With HSE06 hybrid DFT, we obtain for AuBaSbTe3 (space group P21/m) a calculated energy gap of 0.70 eV. With HSE06 hybrid DFT, we obtain for the SnAgPd4 (100) surface (space group C2/m) (thickness t = 12.6 Å) (remark: doubtful: it includes the strain energy of another functional's geometry) a surface energy of 1.31 J m⁻².